When Ca<sub>2</sub>TaO<sub>4</sub> (Cmce) (on the lattice of Ca2RuO4) is calculated with DFT (r2SCAN), the average DOS within approximately ±0.4 eV of the Fermi level is 0.315 states/eV per atom.

We ran MS2 on ordered WTiSe<sub>0.5</sub>S<sub>0.5</sub>Te<sub>3</sub> (Pm) and found that its average DOS within approximately ±0.4 eV of the Fermi level is 0.377 states/eV per atom.